Task: estimate the r²SCAN+rVV10 result for Na3BiSe3 in I-43m.
Answer: net magnetic moment μ 0.00 μB/atom

Task: estimate the r2SCAN result for MgTi3O in P4/mmm.
Answer: net magnetic moment μ 0.00 μB/atom

Task: estimate the r2SCAN result for PbSb2S4 in Pnma.
Answer: net magnetic moment μ 0.00 μB/atom

Q: What does r²SCANh give for Si3Se in Cmcm?
A: The net magnetic moment μ is 0.00 μB/atom.